PBEsol gives hafnium nickel carbide (HfNiC) (P-62m, #189) a formation energy from the elements of -0.4 eV per atom. r2SCAN+D3(BJ) gives intermetallic Ag3Cu (Pm-3m, #221) a formation energy from the elements of 0.1 eV per atom. r2SCAN+D3(BJ)-ATM gives AlNaP2Se4S2 (P1, #1) a formation energy from the elements of -0.7 eV per atom. HSE06 gives cadmium mercury zinc selenide (CdHg2Zn2Se5) (I-4m2, #119) a formation energy from the elements of -0.6 eV per atom. rVV10 predicts that strontium calcium chloride (Sr3CaCl8) (Pm-3m, #221) has a formation energy from the elements of -2.7 eV per atom. r2SCAN+rVV10 gives calcium niobium oxide (Ca2NbO4) (I4/mmm, #139) a formation energy from the elements of -3.0 eV per atom. LDA gives lead magnesium tin telluride (Pb2MgSnTe4) (R-3m, #166) a formation energy from the elements of -0.5 eV per atom. r2SCAN gives Ga3AlN2Sb2 (P3m1, #156) a formation energy from the elements of -0.1 eV per atom.